Calculations on monoclinic In3Se2S2 (C2/m) with r2SCAN meta-GGA yield a lattice constant a of 12.91 Å, a lattice constant b of 3.886 Å, a unit-cell edge length c of 6.770 Å, a crystallographic density Dx of 5.596 g cm⁻³, a nearest-neighbor distance averaged over all atoms of 2.686 Å and a conventional-cell β of 98.24 deg.

With r2SCAN+rVV10, we obtain for monoclinic Be4TeS3 (Pm) a lattice constant a of 6.182 Å, a lattice constant b of 3.603 Å, a unit-cell edge length c of 6.751 Å, a crystallographic density Dx of 2.994 g cm⁻³, a nearest-neighbor distance averaged over all atoms of 2.138 Å and a conventional-cell β of 106.6 deg.